Simulation summary

At the r2SCAN+rVV10 level, the reaction Y-O-H* + SiH(NMe2)3 → Y-O-SiH(NMe2)2* + HNMe2 (next cycle's ligand exchange; following O-H* + YCp3 → O-Y(C5H5)2* + CpH and then O-Y(C5H5)2* + H2O → O-Y(C5H5)(OH)* + CpH and then O-Y(C5H5)(OH)* + H2O → O-Y(OH)2* + CpH; the grafted Y is bonded to three O and one OH of the surface) on α-cristobalite SiO₂(101) surface with 4.9 single silanol groups/nm² (lateral cell size 1.63 nm²) (remark: a surface group had already gained or lost an atom, unlike in the equation; the reference surface relaxed to a lower form; the starting fragment isn't quite the equation's) shows a new Si-O bond length in the product of 1.61 Å.